Simulation summary

[r2SCAN] CsSb2O4(PO4) (#12): per-atom electron population of the occupied P(3p) states = 1.1, centroid of the occupied P 3p PDOS (E_VBM = 0) = -5.62 eV, per-atom electron population of the occupied O(2p) states = 5.1, centroid of the occupied O 2p PDOS (E_VBM = 0) = -2.53 eV
[r2SCAN] Ba-In-Sn compound BaIn3Sn (#44): per-atom electron population of the occupied Ba(5p) states = 6.0, EF-referenced center of mass of the occupied Ba 5p partial DOS = -14.70 eV, per-atom electron population of the occupied In(5s) states = 1.2, EF-referenced center of mass of the occupied In 5s partial DOS = -5.67 eV, per-atom electron population of the occupied In(5p) states = 2.2, EF-referenced center of mass of the occupied In 5p partial DOS = -3.19 eV
[r2SCAN+rVV10] barium palladium phosphide (Ba3Pd2P2) (#71): per-atom electron population of the occupied Ba(5p) states = 6.0, EF-referenced center of mass of the occupied Ba 5p partial DOS = -13.88 eV, per-atom electron population of the occupied Pd(4d) states = 9.5, EF-referenced center of mass of the occupied Pd 4d partial DOS = -3.05 eV, per-atom electron population of the occupied P(3p) states = 4.5, EF-referenced center of mass of the occupied P 3p partial DOS = -2.48 eV
[r2SCAN] Cu7Au3Ga4 (C2/m): per-atom electron population of the occupied Cu(3d) states = 9.8, EF-referenced center of mass of the occupied Cu 3d partial DOS = -3.19 eV, per-atom electron population of the occupied Au(5d) states = 9.6, EF-referenced center of mass of the occupied Au 5d partial DOS = -5.21 eV, per-atom electron population of the occupied Ga(4s) states = 1.4, EF-referenced center of mass of the occupied Ga 4s partial DOS = -6.94 eV
[r2SCAN] CaAg2Ga4 (C2/m): per-atom electron population of the occupied Ag(4d) states = 9.8, EF-referenced center of mass of the occupied Ag 4d partial DOS = -5.30 eV, per-atom electron population of the occupied Ga(4s) states = 1.2, EF-referenced center of mass of the occupied Ga 4s partial DOS = -6.44 eV, per-atom electron population of the occupied Ga(4p) states = 2.4, EF-referenced center of mass of the occupied Ga 4p partial DOS = -3.28 eV
[r2SCAN] Hf-Ti-Rh compound Hf3TiRh4 (#123): per-atom electron population of the occupied Hf(5d) states = 2.9, EF-referenced center of mass of the occupied Hf 5d partial DOS = -3.29 eV, per-atom electron population of the occupied Ti(3d) states = 2.7, EF-referenced center of mass of the occupied Ti 3d partial DOS = -2.77 eV, per-atom electron population of the occupied Rh(4d) states = 8.3, EF-referenced center of mass of the occupied Rh 4d partial DOS = -3.49 eV
[r2SCAN] Au-Ga compound Au3Ga (#44): per-atom electron population of the occupied Au(5d) states = 9.7, EF-referenced center of mass of the occupied Au 5d partial DOS = -4.65 eV, per-atom electron population of the occupied Ga(4s) states = 1.3, EF-referenced center of mass of the occupied Ga 4s partial DOS = -7.13 eV, per-atom electron population of the occupied Ga(4p) states = 2.4, EF-referenced center of mass of the occupied Ga 4p partial DOS = -4.51 eV
[r2SCAN] vanadium germanide (VGe) (#63): per-atom electron population of the occupied V(3d) states = 4.0, EF-referenced center of mass of the occupied V 3d partial DOS = -1.39 eV, per-atom electron population of the occupied Ge(4s) states = 1.4, EF-referenced center of mass of the occupied Ge 4s partial DOS = -8.51 eV, per-atom electron population of the occupied Ge(4p) states = 2.9, EF-referenced center of mass of the occupied Ge 4p partial DOS = -3.08 eV
[r2SCAN] Sc-Pt compound ScPt5 (#12): per-atom electron population of the occupied Sc(3d) states = 1.8, EF-referenced center of mass of the occupied Sc 3d partial DOS = -3.06 eV, per-atom electron population of the occupied Pt(5d) states = 9.0, EF-referenced center of mass of the occupied Pt 5d partial DOS = -3.28 eV
[r2SCAN+rVV10] BaIr4Bi12 (Im-3): per-atom electron population of the occupied Bi(6p) states = 3.2, EF-referenced center of mass of the occupied Bi 6p partial DOS = -3.44 eV
[r2SCAN] sodium copper niobium sulfide (NaCu2NbS4) (#40): per-atom electron population of the occupied Cu(3d) states = 9.6, centroid of the occupied Cu 3d PDOS (E_VBM = 0) = -2.12 eV, per-atom electron population of the occupied Nb(4d) states = 4.1, per-atom electron population of the occupied S(3p) states = 4.7, centroid of the occupied S 3p PDOS (E_VBM = 0) = -3.05 eV
[r2SCAN+rVV10] BaPtBiAs (Cmcm): per-atom electron population of the occupied Ba(5p) states = 6.0, EF-referenced center of mass of the occupied Ba 5p partial DOS = -13.69 eV, per-atom electron population of the occupied Pt(5d) states = 9.1, EF-referenced center of mass of the occupied Pt 5d partial DOS = -3.36 eV, per-atom electron population of the occupied Bi(6s) states = 1.8, EF-referenced center of mass of the occupied Bi 6s partial DOS = -11.18 eV
[r2SCAN+rVV10] europium mercury oxide (Eu3HgO) (#221): per-atom electron population of the occupied Eu(5d) states = 1.5, EF-referenced center of mass of the occupied Eu 5d partial DOS = -2.14 eV, per-atom electron population of the occupied Eu(4f) states = 6.8, EF-referenced center of mass of the occupied Eu 4f partial DOS = -0.40 eV, per-atom electron population of the occupied Hg(5d) states = 9.8, EF-referenced center of mass of the occupied Hg 5d partial DOS = -7.23 eV
[r2SCAN] Zr-Rh-Pt-Zn compound ZrRhPtZn (#119): per-atom electron population of the occupied Zn(3d) states = 10, EF-referenced center of mass of the occupied Zn 3d partial DOS = -7.42 eV
[r2SCAN] lanthanum zinc silicide (La3Zn2Si4) (#12): per-atom electron population of the occupied La(5d) states = 2.4, EF-referenced center of mass of the occupied La 5d partial DOS = -2.12 eV, per-atom electron population of the occupied La(4f) states = 0.1, EF-referenced center of mass of the occupied La 4f partial DOS = -1.93 eV, per-atom electron population of the occupied Zn(3d) states = 9.9, EF-referenced center of mass of the occupied Zn 3d partial DOS = -7.78 eV
[r2SCAN] YbRhIn4 (Pmma): per-atom electron population of the occupied In(5s) states = 1.0, EF-referenced center of mass of the occupied In 5s partial DOS = -5.90 eV, per-atom electron population of the occupied In(5p) states = 2.0, EF-referenced center of mass of the occupied In 5p partial DOS = -3.25 eV